Task: estimate the r2SCAN+rVV10 result for trigonal GdIn13Se21 (space group #143).
Answer: bulk modulus 35 GPa

Task: estimate the derived from HSE06, and from the study of doping limits (r2SCAN, against HSE06's band edges) result for Zn2VN3 (space group Cmc21).
Answer: span between the two doping limits 1.71 eV

Task: estimate the r²SCAN result for trigonal B8Ba24IrO24Sb7(10-13) surface (space group #164) (remark: may be polar).
Answer: surface energy 0.71 J/m2

Task: estimate the r²SCAN result for monoclinic AgHgO4V(101) surface (space group #14).
Answer: ionization potential 5.97 eV

Q: What does HSE06 give for tetragonal BaKO6PoSc (space group #129)?
A: The computed band gap is 2.66 eV.

Q: What does r2SCAN+rVV10 give for monoclinic H2TeO4 (metatelluric acid) (space group #14)?
A: The magnetic moment is 0.00 μB/atom.

Task: estimate the r2SCAN+rVV10 result for monoclinic RuSiTe (space group #14).
Answer: shear modulus 46 GPa and Young's modulus 122 GPa

Task: estimate the r²SCAN result for orthorhombic MgNa2O2(110) surface (space group #71).
Answer: surface energy 0.52 J/m2